Computed values

| Formula | Symmetry | System | Method | Remark | Result |
|---|---|---|---|---|---|
| tetragonal RhCo2Al3 | P4/mmm, #123 | - | r²SCAN | - | density of states within about 0.2 eV of the Fermi level 0.294 states/eV per atom; spin polarisation near the Fermi level 42.67 %; largest spin moment on one atom 0.444 μB |
| CaCu4Zn2 | I4/mmm | (101) surface, 11.7 Å film | WC | doubtful | density of states within about 0.2 eV of the Fermi level 0.310 states/eV per atom |